Calculated properties

r²SCAN+U predicts that the (011) surface of K3VO4 [Pnma] has a surface formation energy of 0.3 J m-2.